Computed values

intermetallic TiV14Cr in Cmmm, orthorhombic by r²SCAN -> magnetisation 0.13 T, spin polarisation at Fermi level -5 %